Calculations on CsGaI4 (P42/nmc, #137) with rev-vdW-DF2 (remark: the crystal is unstable) yield an energy required to liberate iodine as a solid of 0.28 eV per I atom. Calculations on Cs2Ta3I5Br4 (C2/m, #12) with rev-vdW-DF2 (remark: the crystal is unstable) yield an energy required to liberate iodine as a solid of 0.61 eV per I atom. Calculations on K2MgSbI (Pmmn, #59) with optB86b-vdW (remark: the crystal is unstable) yield an energy required to liberate iodine as a solid of 2.80 eV per I atom.